First-principles data

Within DFT-r2SCAN, interstitial Al at the C core of the basal 90° Shockley partial in SiC in P63mc (4H polytype, Burgers vector 1/3⟨1-100⟩, line along ⟨11-20⟩, glide plane (0001), core structure: glide set, with the double-period reconstruction, one defect per 12.3 Å of line) (remark: not checked against measurements) is found to have an ε(+1/-1) − E_VBM,bulk at the core of 1.26 eV and a +3/+1 charge-state transition energy in the bulk crystal, away from the dislocation, referenced to the bulk valence band edge of 1.76 eV. a Mo monomer at a close-packed step on Ag(100) was studied in transition-state theory on RPBE with r²SCAN+rVV10's prefactor (remark: the same calculation in r2SCAN+rVV10 missed its lab check on barriers; the adatom is metastable, as it's lower once it enters or rearranges the surface), where its per-path rate constant for hopping along the foot of the step at 25 °C equals 4.2e+07 s⁻¹, its per-path rate constant for hopping along the foot of the step at 100 °C equals 3.8e+08 s⁻¹, its per-path rate constant for hopping along the foot of the step at 250 °C equals 4.7e+09 s⁻¹ and its per-path rate constant for hopping along the foot of the step at 400 °C equals 1.9e+10 s⁻¹. Within B2GP-PLYP-D3(BJ)//ωB97X-D3(BJ), gaseous YH(OiPr)2 (name: hydridodiisopropoxoyttrium) (remark: not checked against measurements) is found to have a first vertical ionization energy of 8.61 eV, an adiabatic IE with rearrangement upon ionization of 7.03 eV, a VEA of 0.28 eV, an adiabatic electron affinity Eea of 0.57 eV and an anion vertical electron detachment energy (VEDE) of 0.73 eV. the polar o-phase of ZrO2 (Pca2₁) (-2% biaxially strained (011) film, homogeneous polarization reversal along the T-phase path) was studied in HSE06 on r²SCAN+rVV10 geometries, where its computed VBM–CBM gap (at the transition state) equals 5.75 eV. Within HSE06-D3(BJ)//r²SCAN+rVV10, the etch step (*Ge)GeCl3 + HF(g) → *GeH + GeCl3F(g) (HF breaking the last Ge-Ge back bond; once the site has reacted with 2 Cl2) on Ge(100)-(2×1), with one Cl on each dimer atom (1.28 nm² cell) (remark: not checked against measurements; includes the strain of a crowded layer; may include the relief of strain in an etched pit) is found to have a ΔE_rxn with reactants and products at infinite separation of -1.14 eV. Within DFT-PBEsol, 2-atom Zn nucleus on an Al(111) substrate (lowest-energy isomer identified, without surface reaction) (remark: the same calculation in r2SCAN+rVV10 missed its lab check) is found to have an Eb/n relative to isolated adatoms (positive = attractive) of 0.16 eV, an energy cost of splitting off one atom as an isolated adatom of 0.31 eV, a formation energy per metal atom (reference: bulk metal) of 0.47 eV and an Eb/n relative to isolated gas-phase atoms (positive = bound) of 1.12 eV. ZB Zn0.67Mg0.33O containing scandium dopants on 4.17% of cation sites and compensating cation vacancies at a site fraction of 2.08% (cell and ions relaxed to zero stress, single Zn29Mg16Sc2O48 SQS cell) was studied in HSE06 on r²SCAN+rVV10 geometries (remark: not checked against measurements), where its total energy difference with respect to the wurtzite phase equals 46.3 meV per formula unit. Within optB88-vdW//rev-vdW-DF2, HN(CH3)2(ads) on the mixed Ni–Si termination of NiSi(010) (unit cell edges b < a < c) (remark: the same calculation in rev-vdW-DF2 missed its lab check) is found to have an adsorption energy ΔE_ads (exothermic negative) of -1.45 eV and a formation energy w.r.t. CH4(g) + NH3(g) + H2(g) of 0.43 eV. Within PBEsol on HSE06 geometries, Na on the Al site (Na_Al) in wurtzite AlN in P6_3mc (0 charge state, spin-1, near-Cs symmetry) is found to have a total net spin on aluminum atoms of 0.04 electrons, a total net spin on nitrogen atoms of 1.91 electrons and a total net spin on sodium atoms of 0.05 electrons. Interstitial B (B_i) in hexagonal GaN (charge state +1) was studied in DFT-HSE06, where its B self-force constant along the softest principal axis equals 4.0 eV/Å², its middle eigenvalue of the on-site force-constant matrix of B equals 4.0 eV/Å² and its B self-force constant along the stiffest principal axis equals 88.0 eV/Å². An O atom (bonded to 1 Ga and 3 Zn; 3.13 Å from the defect) at an O vacancy holding two H (charge +2; as one H on metal and a hydroxyl; the missing O was bonded to 2 Ga and 1 Zn; nearest metals Ga at 1.7 Å, Ga at 1.9 Å, Zn at 2.3 Å, Zn at 2.7 Å and Ga at 3.4 Å) in amorphous oxide of Ga and Zn in the atomic ratio 1:1 was studied in DFT-r2SCAN (remark: not checked against measurements; a learned potential made the glass; without the cell's charged background, about 0.2 eV higher per unit of positive charge; with the core hole its sign may differ), where its O 1s binding energy shift without final-state effects, relative to the O average in the defect-free film equals 0.50 eV and its initial-state ΔBE(O 1s) vs. the same atom without the defect equals 0.09 eV. gaseous SiFBr3 (name: tribromofluorosilane) was studied in G0W0@ωB97X-D3(BJ)//ωB97X-D3(BJ), where its binding energy of the occupied level numbered 1 from the HOMO, degenerate sets counted once equals 11.1 eV, its binding energy of the occupied level numbered 2 from the HOMO, degenerate sets counted once equals 11.4 eV, its binding energy of the occupied level numbered 3 from the HOMO, degenerate sets counted once equals 12.0 eV, its binding energy of the occupied level numbered 4 from the HOMO, degenerate sets counted once equals 12.4 eV, its binding energy of the occupied level numbered 5 from the HOMO, degenerate sets counted once equals 13.7 eV and its binding energy of the occupied level numbered 6 from the HOMO, degenerate sets counted once equals 16.2 eV. a single H2 molecule on freestanding single-layer 1H-MoS2 with a V_MoS6 vacancy complex (one Mo and all six neighbouring S removed) (at its physisorption site) was studied in rev-vdW-DF2 on r²SCAN+rVV10 geometries (remark: the molecule can also react with the sheet), where its magnetic moment from the integrated net spin density equals 6 μ_B. Within DD-PBE0 on HSE06 geometries, Cu on Zn's site next to a vacancy of O in wurtzite ZnO in P63mc (charge 0, spin 1/2, about Cs symmetry, nucleus: Cu with 3 O at 1.91 to 1.95 Å, part of the defect and with the most spin) (remark: transition-metal guests' couplings missed their lab check; this charge is never the stable one; much of the isotropic part may be the PAW potential's error; the orbital term is left out, and may be large) is found to have an isotropic hyperfine coupling constant a_iso for ⁶³Cu of -231 MHz. Within LDA on r²SCAN+rVV10 geometries, a capacitor at V = 0 (film: wurtzite Al0.86Sc0.14N (0001), both electrodes: TaN (111) with Ta termination) (8 cation layers thick, ordered alloy with minority cations in zigzag chains, rock-salt TaN strained to match the film, abrupt interfaces, single domain) (remark: the same calculation in HSE06 missed its lab check; an electrode reconstructed) is found to have a φBn at the interface where P points from the electrode into the film of 1.46 eV, an electron injection barrier at the electrode to which the polarization points of 1.63 eV, a hole injection barrier at the electrode from which the polarization points away of 1.85 eV and a Φp (P pointing toward the interface) of 1.69 eV. Within rev-vdW-DF2, an ordered monolayer of the sulfonic acid C8H18O3S (R-SO3H → RSO3* + H*, R = octyl, H* on a surface anion) on clean hexagonal La2O3(0001) (2.99 × 10¹⁴ molecules/cm², 2 per cell) (remark: not checked against measurements; includes a rearrangement of the surface) is found to have a ΔE_rxn per molecule (vs uncoated surface + gas, negative if favourable) of -3.12 eV and a monolayer formation energy per unit area from the uncoated surface and the gas (negative if favourable) of -9.4 eV/nm².